First-principles data

* shorted metal-ferroelectric-metal structure of Pca2_1 ZrO2(001) with W(110) as top and bottom electrodes, 8 cation planes thick, bcc W strained to fit the film, abrupt single-domain model, polarization counted from cubic fluorite, with 1/2 O added for each outermost cation at its top interface, polarized toward the top interface, planes counted from the interface that the polarization points away from: r²SCAN+rVV10 (remark: not checked against measurements) density of states at the Fermi level in cation plane 7 0.0047 per eV per cation, density of states at the Fermi level in cation plane 8 0.087 per eV per cation
* a shorted capacitor of polar (Pca21) Hf0.5Zr0.5O2 (001) between W(110) electrodes, 8 cation planes thick, ordered alloy, bcc W strained to fit the film, abrupt single-domain model, polarization counted from cubic fluorite, with Ta in place of the metal of the electrode's first plane at its top interface, polarized away from the top interface, planes counted from the interface that the polarization points away from: r²SCAN+rVV10 (remark: not checked against measurements) density of states at the Fermi level in cation plane 7 0.0078 per eV per cation, density of states at the Fermi level in cation plane 8 0.20 per eV per cation